[r²SCAN] La4NiPt2 (space group C2/m): reflectance (450 nm) = 46 %, reflectance (550 nm) = 51 %, reflectance (633 nm) = 51 %, reflectance (650 nm) = 52 %
[r²SCAN] tetragonal In₄NiSc₅ (space group P4/mmm): mean interband ε2 from 800 to 2500 nm = 23
[r²SCAN] orthorhombic Sc₃Se₂Te (space group Immm): mean Bader basin volume (Sc) = 12.0 Å³, mean Bader basin volume (Te) = 36.2 Å³, mean Bader basin volume (Se) = 30.2 Å³
[r²SCAN] trigonal O₈OsP₂Tl (space group P3̄): electrons per atom (filled shells, Tl 6s) = 2.0, band centre from the valence band top (filled shells, Tl 6s) = -2.46 eV, electrons per atom (filled shells, Tl 6p) = 0.4, band centre from the valence band top (filled shells, Tl 6p) = -3.26 eV, electrons per atom (filled shells, Os 5d) = 5.3, band centre from the valence band top (filled shells, Os 5d) = -4.61 eV
[r²SCAN] triclinic B₂BaGeSe₆ (space group P1): mean Bader charge (Ba) = 1.52 e, mean Bader charge (Ge) = 0.96 e, mean Bader charge (B) = 0.80 e, mean Bader charge (Se) = -0.68 e
[r²SCAN] tetragonal Fe₄Pd₁₅Pt (space group P4/mmm): magnetisation = 0.76 T, spin polarisation at Fermi level = -58 %
[r²SCAN] monoclinic La₂Pt₆Si (space group C2/m): interband ε2 (3 eV) = 14, interband ε2 (5 eV) = 9.4
[HSE] Cs2InCrCl6 (space group Fm-3m): computed band gap = 1.69 eV
[r²SCAN] trigonal AlGe₂ScZn (space group P3m1): volume = 18.9 Å³ per atom
[r²SCAN] LaPtP (space group P63/mmc): permittivity at 633 nm (ε1) = 6.0, permittivity at 633 nm (ε2) = 13
[r2SCAN+rVV10] RbTb2Ag3Te5 (space group Cmcm): shear modulus = 19.6 GPa, Young's modulus = 50.0 GPa, Poisson ratio = 0.28, density = 6.83 g/cm³, hydrostatic bulk modulus = 36.9 GPa, universal anisotropy index = 0.29
[r2SCAN+U shifted to the HSE06 gap] monoclinic FeO₆PdTe (space group C2): computed onset above band gap = 0.07 eV, onset of direct absorption at 10 per μm = 1.65 eV, direct absorption at 589 nm = 6.3 per μm, efficiency of an ideal solar cell 0.5 μm thick by direct absorption = 27.4 %